DFT results

Q: What does transition-state theory on optB88-vdW//r2SCAN+rVV10 give for the reaction Ru(C6H6)(chd) → Ru(C6H6)* + chd (Ru(C6H6)(chd) = (benzene)(1,3-cyclohexadiene)ruthenium) at a full inhibitor layer of bis(dimethylamino)dimethylsilane (bound by SiMe2(NMe2)2 + H* → SiC4H12N* + C2H7N; 2.1 per nm²) on a-SiO2 slab with 4.1 surface OH per nm² (1.45 nm² supercell, gas pressure 10 Pa) (remark: not checked against measurements; from a constrained structure, not a true saddle; includes a rearrangement of the surface; one patch of a glass that a learned potential made; the constraint may raise the top; the products lie above the transition state; the slab has a lower form; with estimated vibrations)?
A: The log10(k/s⁻¹) from the adsorbed state at 250 °C is -19.8.